{"compound": "Co3 Ga1 Mg2", "space_group": "R-3m", "method": "r²SCAN", "modulus of rigidity [GPa]": 68.6, "Young's modulus [GPa]": 172, "Poisson's ratio ν": 0.26, "volumetric mass density [g/cc]": 5.86, "bulk modulus [GPa]": 117, "universal elastic anisotropy (AU)": 0.32}
{"compound": "B1 Be2 F1 O3", "space_group": "R-3c", "method": "r²SCAN", "modulus of rigidity [GPa]": 57.0, "Young's modulus [GPa]": 149, "Poisson's ratio ν": 0.31, "volumetric mass density [g/cc]": 2.24, "bulk modulus [GPa]": 121, "universal elastic anisotropy (AU)": 4.9}
{"compound": "Nd2As4O9", "space_group": "P-1", "method": "r²SCAN", "modulus of rigidity [GPa]": 25.6, "Young's modulus [GPa]": 61.9, "Poisson's ratio ν": 0.21, "volumetric mass density [g/cc]": 5.10, "bulk modulus [GPa]": 27.7, "universal elastic anisotropy (AU)": 2.5}
{"compound": "Ca1 N3 Ru1", "space_group": "P2/m", "method": "r²SCAN", "modulus of rigidity [GPa]": 48.6, "Young's modulus [GPa]": 123, "Poisson's ratio ν": 0.27, "volumetric mass density [g/cc]": 4.79, "bulk modulus [GPa]": 58.8, "universal elastic anisotropy (AU)": 4.7}
{"compound": "Zr6SnBi", "space_group": "Amm2", "method": "r²SCAN", "modulus of rigidity [GPa]": 43.6, "Young's modulus [GPa]": 115, "Poisson's ratio ν": 0.32, "volumetric mass density [g/cc]": 8.01, "bulk modulus [GPa]": 103, "universal elastic anisotropy (AU)": 0.51}
{"compound": "C2 Mg1 O6 Rb2", "space_group": "R-3m", "method": "r²SCAN", "modulus of rigidity [GPa]": 25.1, "Young's modulus [GPa]": 65.4, "Poisson's ratio ν": 0.30, "volumetric mass density [g/cc]": 3.63, "bulk modulus [GPa]": 45.8, "universal elastic anisotropy (AU)": 3.2}
{"compound": "Mn6 Si6 Zr1", "space_group": "P6/mmm", "method": "r²SCAN", "modulus of rigidity [GPa]": 132, "Young's modulus [GPa]": 315, "Poisson's ratio ν": 0.20, "volumetric mass density [g/cc]": 5.80, "bulk modulus [GPa]": 173, "universal elastic anisotropy (AU)": 0.11}
{"compound": "NH4V(HPO3)2", "space_group": "Cmc21", "method": "r2SCAN+U+rVV10", "modulus of rigidity [GPa]": 29.9, "Young's modulus [GPa]": 76.2, "Poisson's ratio ν": 0.28, "volumetric mass density [g/cc]": 2.48, "bulk modulus [GPa]": 42.6, "universal elastic anisotropy (AU)": 3.2}
{"compound": "Ca2 Co1 Pt3 Si4", "space_group": "P-4m2", "method": "r²SCAN", "modulus of rigidity [GPa]": 51.9, "Young's modulus [GPa]": 138, "Poisson's ratio ν": 0.33, "volumetric mass density [g/cc]": 8.24, "bulk modulus [GPa]": 130, "universal elastic anisotropy (AU)": 0.27}
{"compound": "Cu1 Te4 Zr2", "space_group": "Fd-3m", "method": "r2SCAN+rVV10", "modulus of rigidity [GPa]": 21.2, "Young's modulus [GPa]": 57.5, "Poisson's ratio ν": 0.36, "volumetric mass density [g/cc]": 6.35, "bulk modulus [GPa]": 66.4, "universal elastic anisotropy (AU)": 0.00}
{"compound": "Al4 Co2 Sc5", "space_group": "Pbam", "method": "r²SCAN", "modulus of rigidity [GPa]": 61.1, "Young's modulus [GPa]": 150, "Poisson's ratio ν": 0.22, "volumetric mass density [g/cc]": 3.83, "bulk modulus [GPa]": 89.9, "universal elastic anisotropy (AU)": 0.20}
{"compound": "As1 Ge3 Ir4 Sr2", "space_group": "P-4m2", "method": "r²SCAN", "modulus of rigidity [GPa]": 49.2, "Young's modulus [GPa]": 132, "Poisson's ratio ν": 0.34, "volumetric mass density [g/cc]": 10.9, "bulk modulus [GPa]": 137, "universal elastic anisotropy (AU)": 0.14}